Simulation summary

r²SCAN gives the (010) surface plane of Ag2Cr2O7 (P-1) (terminated by a half layer of O, with O beneath) a directionally averaged tensile surface stress of 0.7 N/m.

r²SCAN predicts that the (01-11) surface of Ba3SrTa2O9 (P-3m1) (ending in half a plane of BaO over Ba) has a directionally averaged tensile surface stress of 0.4 N/m.

r²SCAN predicts that the (001) surface of NdAuAl (Pnma) (ending in Nd over Au) has a directionally averaged tensile surface stress of 2.7 N/m.

r²SCAN predicts that the (102) surface plane of ScGeSe (P4/nmm) (Sc-terminated, with Ge beneath) has a directionally averaged tensile surface stress of 0.0 N/m.

r2SCAN+U+rVV10 predicts that the (001) surface plane of alpha-CoC2O4·2H2O (terminated by 2 O, with CH2, pattern: 1 of 2 that end so beneath) has a directionally averaged tensile surface stress of 0.6 N/m.

r²SCAN gives the (011) surface plane of Ti6Mn5Si (Pmmn) (Si-terminated, with 2 Ti beneath) a directionally averaged tensile surface stress of 0.0 N/m.

r2SCAN+rVV10 gives the (001) surface of C4H14F2N2O10P2U2 (P-1) (ending in H (out of NHF) over NF (out of NHF) and H) a directionally averaged tensile surface stress of 0.0 N/m.

r2SCAN+rVV10 predicts that the (0001) surface plane of Ba3P2S8 (P-3m1) (Ba-terminated, with 3 S beneath) has a directionally averaged tensile surface stress of 0.4 N/m.

r²SCAN gives the (110) surface of PuIn3 (Pm-3m) (ending in half a plane of PuIn over 2 In) a directionally averaged tensile surface stress of 0.7 N/m.

r²SCAN gives the (111) surface plane of NaAg2 (Fd-3m) (terminated by a half layer of Ag, with Na beneath) a directionally averaged tensile surface stress of 0.7 N/m.

r²SCAN gives the (001) surface plane of CrAl2 (Pnma) (Al-terminated, with Cr beneath) a directionally averaged tensile surface stress of 0.8 N/m.

r²SCAN gives the (100) surface of Y2C3 (I-43d) (ending in half a plane of C over Y2C) a directionally averaged tensile surface stress of -0.5 N/m.

r²SCAN predicts that the (101) surface of NbO2 (I41/amd) (ending in O over NbO) has a directionally averaged tensile surface stress of -1.1 N/m.

r2SCAN+rVV10 predicts that the (111) surface plane of YbPo (Fm-3m) (terminated by a half layer of Yb, with Po beneath) has a directionally averaged tensile surface stress of -0.4 N/m.

r²SCAN gives the (0001) surface plane of Ag6MnF12 (R-3) (terminated by 3 F, with 3 F and 3 Ag beneath) a directionally averaged tensile surface stress of 1.0 N/m.

r²SCAN gives the (10-14) surface of Tl2Zr3OF12 (R-3m) (ending in half a plane of F over half a plane of F and F) a directionally averaged tensile surface stress of -0.2 N/m.